DFT results

trigonal Mg2Ga2Te2Se3 in P-3m1; rev-vdW-DF2 (remark: without LO-TO splitting); highest zone-center phonon 295 cm⁻¹
tetragonal Na2ZnSiTe4 in I-4; GGA-PBEsol; formation energy -0.45 eV per atom